Simulation summary

Formula	Symmetry	Method	n_r2SCAN	r2SCAN birefringence
Sb7As5O18	Pc	r2SCAN, on the structure from HSE06+D3, of the electrons alone, at long wavelengths	2.106	0.211
Li2CdZnSb2	P-4m2	r2SCAN, on the structure from r2SCAN+rVV10, of the electrons alone, at long wavelengths	3.902	0.024
NaLuO2	R-3m	r2SCAN, on the structure from HSE06, of the electrons alone, at long wavelengths	1.848	0.209
HgInF4	P-1	r2SCAN, on the structure from HSE06, of the electrons alone, at long wavelengths	1.599	0.263
KLi2BO3	Amm2	r2SCAN, on the structure from PBEsol, of the electrons alone, at long wavelengths	1.469	0.023
Tc13ZnSi21P	P-1	r2SCAN, on the structure from r2SCAN, of the electrons alone, at long wavelengths	4.643	0.422
NaSnTeI	Pmm2	r2SCAN, on the structure from r2SCAN+rVV10, of the electrons alone, at long wavelengths	4.005	2.277
Ga2SbP	P-4m2	r2SCAN, on the structure from HSE06, of the electrons alone, at long wavelengths	3.561	0.033